Q: What does rev-vdW-DF2 give for Rh(C2H4)(CO)2 adsorbed on Al/Rh-terminated RhAl(110)?
A: The shortest Rh–Al bond length between adsorbate and surface is 2.43 Å, the nearest-neighbour distance from adsorbate Rh to surface Rh is 2.81 Å, the shortest C–Rh bond length between adsorbate and surface is 2.05 Å, the r_max(Rh–C), adsorbate-internal bonds is 2.30 Å, the d(C–C) in the adsorbate is 1.38 Å and the intramolecular C–O bond length of the adsorbed species is 1.18 Å.